First-principles data

| Formula | Space group | Method | Calculated Eg^dir [eV] |
|---|---|---|---|
| Ba6Bi3IBr2 | C2/m | AM05 | 1.006 |
| Cl4 S1 Se3 Y4 | Fmm2 | vdW-DF3-opt1 | 2.317 |